First-principles data

Calculations on Al-site Ru at the symmetric tilt grain boundary with (101) boundary plane and [010] tilt axis in θ-CuAl2 (one impurity atom per 0.92 nm²) with r2SCAN (remark: not checked against measurements; a lower structure of the clean boundary exists) yield a lowest segregation energy, referenced to a substitutional site in bulk CuAl2 (negative values favour segregation) of -0.53 eV.
Calculations on the gas-phase dissociation WF5(NEtMe) → WF4(NEtMe) + F with ωB97M-V//ωB97X-D3(BJ) (remark: not checked against measurements) yield a D_0 of 4.36 eV.
Calculations on the reaction H2O(g) → O(surface) + H2(g) on initially bare W(110), after adsorbing 4.7 O per nm² (0.85 nm² cell) with rev-vdW-DF2//r²SCAN+rVV10 (remark: r2SCAN+rVV10 missed its lab check) yield an avg. reaction energy, zero to current coverage of -1.93 eV.
Calculations on the reaction Ru(cymene)(tmm)* + O* → Ru(cyclo[C(C(CH3)2)CHCHC(CH3)CHCH])(tmm)* + OH* on Ru(0001) (cymene: p-cymene, tmm: trimethylenemethane) with optB88-vdW//rev-vdW-DF2 (remark: the same calculation in rev-vdW-DF2 missed its lab check; only an estimate, as no saddle converged) yield an activation energy relative to the separately adsorbed reactants of 1.43 eV.
With r2SCAN, we obtain for an O atom (bonded to 2 Ga and 1 Zn; 2.83 Å from the defect) at an O vacancy holding two H (charge +2; as one H on metal and a hydroxyl; the missing O was bonded to 3 Ga; nearest metals Ga at 1.8 Å, Ga at 2.4 Å, Ga at 2.8 Å, Ga at 2.9 Å and Ga at 3.1 Å) in amorphous InGaZnO_x (In/Ga/Zn molar ratio 1/4/1) (remark: such values missed their lab check; a learned potential made the glass) an oxygen-17 quadrupolar coupling C_Q of 5.05 MHz and an EFG asymmetry parameter η of 0.31.
Calculations on electron-impact ion-pair formation from gas-phase SiHF2I giving SiF2I⁺ and H⁻ with B2GP-PLYP-D3(BJ)//ωB97X-D3(BJ) (remark: not checked against measurements) yield a 0 K thermochemical limit for the reaction of 11.45 eV.
With HSE06, we obtain for wz-GaN with O impurities on 12.5% of anion lattice sites, compensated by vacancies on 4.17% of cation lattice sites (variable-cell relaxation to zero stress, Ga46N42O6 supercell) (remark: this method missed its lab check) a calculated electronic band gap (counting any defect levels) of 2.62 eV.
Calculations on NH3 attack on a Si(OH)2F-OSiH3 cluster representing SiO2 with Si–O bond rupture in aqueous medium (1 M etchant, 3 more waters treated explicitly, associative channel) with ωB97M-V/SMD//B3LYP-D4 (remark: this method missed its lab check) yield a G(INT3, adduct) − G(separated reactants) at 25 °C of 78.2 kJ/mol, a G(TS4) − G(separated reactants) for Si-O cleavage at 25 °C of 83.5 kJ/mol and a ΔGPC relative to isolated reactants (T = 25 °C) of 29.8 kJ/mol.
With r²SCAN+rVV10, we obtain for adsorbed CO2 on bare Co(0001) (non-dissociative adsorption, θ = 1.19 nm⁻²) a distortion energy of the surface on adsorption of 0.00 eV, an adsorbate deformation energy of 0.00 eV, a ΔE_int of the deformed adsorbate and slab of -0.23 eV, an E_ads,nl (nonlocal dispersion part of the adsorption energy) of -0.15 eV, a ZPE change on adsorption of 0.00 eV and a harmonic wavenumber of the highest-frequency adsorbate mode of 2383 cm^-1.
With r²SCAN+rVV10, we obtain for H2 adsorbed on Cu2O(100) with 5.6 bridging OH per nm² (a model of copper's native oxide), carrying the product of Ru(tmm)(CO)3 → Ru(tmm)(CO)2* + CO (1.43 nm² cell) (remark: not checked against measurements; the precursor's own reaction is doubtful) a molecular ΔE_ads (negative for binding) of -0.09 eV.
Calculations on the aqueous conversion of [Ru(C4H4O6)(H2O)3] (octahedral, singlet, ligand bound by 1 alcohol OH and 2 carboxyl O, protonated at alcohol O and coordinated alcohol O) to [Ru(C4H4O6)(H2O)5] (octahedral, singlet, ligand bound by 1 carboxyl O, protonated at alcohol O ×2) (balanced by liquid water; ligand, in any protonation state: L-tartrate) with PBE0-D3(BJ)/SMD//B3LYP-D4 with no outer waters (remark: not checked against measurements) yield a change in standard Gibbs free energy at 25 °C of 3.6 kJ/mol.
With r2SCAN, we obtain for Bi segregated to a substitutional site at the Σ5 (210)[001] STGB in fcc Cu (0 K tensile test normal to the GB at fixed cross section, one Bi solute per 0.14 nm² of GB, bicrystal model with 30 sites, 3.6 Å smallest width and 12 Å GB spacing, elongation relative to the clean bicrystal, tension positive) a stress along the loading direction at 0% strain of -15.4 GPa, a stress along the loading direction at 3% strain of -8.2 GPa, a stress along the loading direction at 6% strain of -2.2 GPa, a stress along the loading direction at 9% strain of 2.2 GPa, a stress along the loading direction at 12% strain of 5.4 GPa and a stress along the loading direction at 15% strain of 7.8 GPa.
Calculations on the P21/c monoclinic phase of HfO2 with Sc dopants at 12.5% of cation sites and charge-neutralizing O vacancies at 3.12% of sites (cell and ions relaxed to zero stress, single Hf28Sc4O62 SQS cell) with r²SCAN+rVV10 (remark: not checked against measurements) yield an isotropic aggregate bulk modulus, (KV + KR)/2 of 196 GPa and a shear modulus (Voigt–Reuss–Hill average) of 96 GPa.
With ωB97M-V/C-PCM//B3LYP-D4, we obtain for the aqueous cleavage of the Si-Si bond of SiH(OSiH3)2-SiH3 (a cluster model of silicon's native oxide) by F⁻ (1 M etchant, 3 more waters treated explicitly, associative channel) (remark: this method missed its lab check) a ΔGRC relative to isolated reactants (T = 25 °C) of 29.5 kJ/mol, a free energy of the Si–F bond-forming transition state TS1 relative to the isolated reactants at 25 °C of 39.5 kJ/mol, a relative Gibbs energy of intermediate 1 (adduct, 25 °C, separated reactants = 0) of 18.1 kJ/mol, a G(INT2) − G(separated reactants) at 25 °C (bond broken, new group on the center) of 33.8 kJ/mol, a free-energy change at 25 °C on going from the isolated reactants to the third transition state (formation of the Si-O bond) of 41.8 kJ/mol and a G_rel of intermediate 3 (bond cleaved, new substituent on the central atom, 25 °C, zero at isolated reactants) of 40.0 kJ/mol.
With ωB97M-V/SMD//B3LYP-D4 with 12 explicit outer waters, we obtain for the aqueous equilibrium [Sn(OH)3(H2O)3]⁺ ⇌ [Sn(OH)4(H2O)2] + H⁺ (remark: this method missed its lab check; the method's mean absolute error on like measurements is 1.6 log units; a structure keeps a stray imaginary mode) a −log₁₀ Ka (T = 25 °C) of 4.0 and a standard reaction free energy ΔG° at 25 °C of 23.0 kJ/mol.
Calculations on an O vacancy in amorphous InGaZnO4 (cooled at 3 K/ps) (168-atom sample no. 4) with r2SCAN (remark: a learned potential made the glass; not checked against measurements; the RPA puts such levels lower in energy) yield a thermodynamic (+2/0) level measured downwards from the conduction band minimum, with the site optimized separately for each charge state of -0.68 eV.
Calculations on an isolated pair of neutral La and Bi atoms (lowest electronic state found, relative to the separate atoms) with scalar-relativistic LDA (remark: not checked against measurements; lacks spin-orbit coupling, which matters here) yield an interatomic potential energy U(r) at r = 1.2 Å of 170.8 eV, an interatomic potential energy U(r) at r = 1.3 Å of 116.9 eV, an interatomic potential energy U(r) at r = 1.4 Å of 80.91 eV, an interatomic potential energy U(r) at r = 1.5 Å of 56.06 eV, an interatomic potential energy U(r) at r = 1.6 Å of 38.54 eV and an interatomic potential energy U(r) at r = 1.8 Å of 17.22 eV.
Calculations on a C atom (in CH3; bonded to 3 H, and to Al of the surface) of reacted GaMe3 (split into C2H6Ga (on Al) and CH3 (on Al)) on Al(111) (clean surface) (surface coverage 0.91 nm⁻²) with PBEsol ΔSCF on r²SCAN+rVV10 geometries (remark: its lab check passed, but had no case like this; other products may be lower) yield a C 1s core-electron binding energy (CEBE) from EF on a scale anchored to one measured line of 283.19 eV.
With harmonic transition-state theory on optB88-vdW//rev-vdW-DF2, we obtain for the reaction AlClI* → AlCl* + I* on Al/Rh-terminated RhAl(110) (remark: the same calculation in rev-vdW-DF2 missed its lab check on barriers; a pose with a barely broken bond is lower; DFT didn't follow the whole path) a log10 k_fwd (s⁻¹) at 200 °C of 11.8, a log10 k_fwd (s⁻¹) at 300 °C of 11.9 and a log10 k_fwd (s⁻¹) at 400 °C of 11.9.
With r2SCAN, we obtain for YRh2Si2 [I4/mmm] (remark: not checked against measurements) an aa component of the squared intraband plasma frequency, (ħω_p,aa)² of 13.7 eV² and a squared Drude plasma frequency (ħω_p)² along c of 28.4 eV².
With r2SCAN, we obtain for an O atom (neighbours Ga at 1.86 Å (which has 4 O), Ga at 1.91 Å (3 O), In at 2.07 Å (5 O); 2.64 Å from the defect) at an O vacancy holding one H (charge 0; as H on metal; the missing O was bonded to 3 In and 1 Ga; nearest metals Ga at 1.6 Å, In at 2.3 Å, In at 2.5 Å, In at 3.6 Å and Ga at 3.8 Å) in amorphous InGaZnO_x (In/Ga/Zn molar ratio 3/1/1) (remark: a learned potential made the glass; it may ionize in a larger cell; this form is never the stable one in HSE06) an integrated s spin density within the atom's PAW sphere of 0.014 electrons and an atomic p spin population (PAW sphere) of 0.048 electrons.
Calculations on the removal of one neutral iodine atom from a free, rearranged CBr3I⁺ ion to leave CBr3⁺ with ωB97M-V//ωB97X-D3(BJ) (remark: not checked against measurements; the ion is at best metastable) yield a dissociation energy D_0 of -0.11 eV.
Calculations on antisite Si on the Hf sublattice in zircon-type HfSiO4 (charge -1, spin 1/2, about C1 symmetry, nucleus: O with 1 Si at 1.61 Å and 1 Hf at 2.02 Å, 2.52 Å from the atom with the most spin) with HSE06 yield a PAW-sphere p spin population of the atom of 0.020 electrons.
With DD-RSH-CAM, we obtain for Se on O's site in α-quartz SiO2 [P3221] (remark: the carriers may be the host's own; a charge may not be stable; the host's gap may be too wide) a trap level Et − Ev (+2/+1) of 2.04 eV and a trap depth Ec − Et (+2/+1) of 8.88 eV.
With HSE06 on r²SCAN geometries, we obtain for an O atom (bonded to 4 In and 1 Zn at 1.99 to 2.63 Å) in amorphous In-Ga-Zn oxide (In:Ga:Zn = 2:1:2) (defect-free, quenched sample 2) (remark: such values missed their lab check; a learned potential made the glass; the sign means little, as η is near 1) an oxygen-17 quadrupolar coupling C_Q of 1.38 MHz.
Calculations on B on N's site beside a vacancy of N in free-standing monolayer h-BN with dielectric-dependent range-separated hybrid r²SCAN (remark: such values missed their lab check) yield a trap level Et − Ev (+1/0) of 2.36 eV, an absolute (+1/0) transition level (vacuum level = 0) of -5.49 eV, a trap level Et − Ev (0/-1) of 5.33 eV and an absolute (0/-1) transition level (vacuum level = 0) of -2.52 eV.
Calculations on the reaction Si-CH3 + H2 → Si-H + CH4 of one molecule with one Si-CH3 bond in organosilicate glass (SiCOH) with CH3/Si = 1/3 (Si30C10O55H30 model) (averaged over 3 representative bonds) with r²SCAN on r²SCAN+rVV10 geometries (remark: the same calculation in r2SCAN+rVV10 missed its lab check on reaction energies; the glass is a bond-switching model) yield a ΔEr (free gas + empty glass → reacted glass + free gaseous byproduct, < 0 if favorable) of -0.14 eV.
Calculations on the intermediate in the aqueous oxidation of the Si-Ge bond of SiF3-GeH3 (a cluster model of SiGe) by H2O2 (3 further explicit waters, etchant at 1 mol/L, multistep oxidation; at this point: adduct) with B3LYP-D4/C-PCM yield a Si–Ge distance to the leaving group of 2.407 Å, a length of the new Si-O bond of 1.797 Å and an angle subtended at the central atom by the added group and the leaving group of 86 degrees.
Calculations on the gas-phase reaction Y(iPr)3 → Y(iPr)2 + iPr with a collision-limit estimate on ωB97M(2)//PBE0-D3(BJ) (remark: not checked against measurements) yield a log10 of the upper-bound first-order rate constant (s⁻¹) in the high-pressure limit at 200 °C of -7.8, a log10 of the upper-bound first-order rate constant (s⁻¹) in the high-pressure limit at 300 °C of -3.1 and a log10 of the upper-bound first-order rate constant (s⁻¹) in the high-pressure limit at 400 °C of 0.3.
With r²SCAN+rVV10, we obtain for the antipolar o-phase of Hf0.5Zr0.5O2 with space group P 2_1/b 2_1/c 2_1/a (Pbca) (cell and ions relaxed to zero stress, single Hf16Zr16O64 SQS cell) (remark: not checked against measurements) a total energy difference with respect to the polar Pca2_1 polymorph of -16.8 meV per formula unit.
Calculations on an O vacancy in amorphous In-Zn oxide (In:Zn = 2:1) (168-atom sample no. 3) with HSE06 (relaxed in HSE06) (remark: a learned potential made the glass; not checked against measurements; the RPA puts such levels lower in energy; corrected for the glass's own relaxation) yield a thermodynamic (+2/0) level measured downwards from the conduction band minimum, with the site optimized separately for each charge state of -0.38 eV.
With scalar-relativistic r²SCAN, we obtain for an isolated Ru⁰–Ru⁰ atom pair (lowest of the calculated electronic states) a highest occupied molecular orbital energy at a separation of 1.3 Å of -2.56 eV, a highest occupied molecular orbital energy at a separation of 1.4 Å of -2.91 eV, a highest occupied molecular orbital energy at a separation of 1.5 Å of -3.18 eV, a highest occupied molecular orbital energy at a separation of 1.6 Å of -3.41 eV, a highest occupied molecular orbital energy at a separation of 1.8 Å of -3.76 eV and a highest occupied molecular orbital energy at a separation of 2 Å of -4.63 eV.